Computed values

- ordered AlAs₀.₅Sb₀.₅ (space group Pmm2, no. 25), Sn atom occupying a Sb lattice site (SnSb) (site 1 of 2), 1 in 12: r²SCAN lattice constant a 4.168 Å, lattice constant b 12.66 Å, lattice constant c 5.913 Å, mean distance from the doped site to its 4 nearest neighbours 2.616 Å, change in volume per atom -0.007 %